Q: What does a mean-field microkinetic model on rev-vdW-DF2 (worse than guessing on published processes) give for thermal ALD of Pt on Pt(111) from Pt(CH2CHCH2)2, then O3 (doses: 10 Pa for 2 s then 100 Pa for 10 s, with 5 s purges) (remark: this model missed its lab check; the precursor already loosens a ligand as it lands; the model has no sink for the precursor's carbon, so any that stays limits growth; no sign that the precursor is stable; saturation is unsure, as dense layers rebuild the surface; rests on which adsorbates are assumed to crowd each other; the precursor may go on decomposing, so the real window may end far lower; the film may be impure; near this end, growth that counts as self-limited may still rise with the dose)?
A: The highest temperature of the ALD window (scanned from 50 to 400 °C) is 325 °C.

Q: What does a mean-field microkinetic model on RPBE//rev-vdW-DF2 (worse than guessing on published processes) give for thermal ALD of Ru on Ru(10-15) from Ru(PhEt)(chd), then O3 (doses: 10 Pa for 2 s then 100 Pa for 10 s, with 5 s purges, PhEt: ethylbenzene, chd: 1,3-cyclohexadiene) (remark: this model missed its lab check; every site acts as a step edge in the model; the precursor already loosens a ligand as it lands; the model has no sink for the precursor's carbon, so any that stays limits growth; no sign that the precursor is stable; saturation is unsure, as dense layers rebuild the surface; near this end, the cycles swing, perhaps falsely, and their mean is taken)?
A: The highest temperature of the ALD window (scanned from 50 to 400 °C) is 200 °C.